Computed values

Crystal & Symmetry & Case & Functional & N(E) within ~0.2 eV of E$_F$ [states/eV per atom] & ⟨v$_F$⟩ [10⁵ m/s] & Spin polarization near the Fermi level [%] & Maximum local spin moment [μB] \\
\hline
tetragonal Fe$_2$CoNi & P4/mmm & -4.5% biaxial (110) strain at constant perpendicular cell length & LDA (VWN) & 1.209 & 2.312 & -55.45 & 2.459 \\